First-principles data

DFT (PBE) gives rock-salt zinc selenide a frequency of the highest optical mode at Γ in the computed cell of 155.8 cm⁻¹. DFT (r2SCAN) gives the (112̄0) facet of alpha-zirconium (t_film = 6.5 Å) (remark: doubtful) an average DOS within approximately ±0.2 eV of the Fermi level of 1.012 states/eV per atom. DFT (r2SCAN) gives the (010) facet of orthorhombic In₃PAsSb in Imm2 (t_film = 6.5 Å) a VBM depth below vacuum of 4.86 eV. PET-OMAD-S+D3(BJ) (machine-learned potential) gives the (100) facet of orthorhombic SnSiO₄ in Pmn2₁ (t_film = 4.4 Å) a surface energy per unit area of 2.12 J/m2.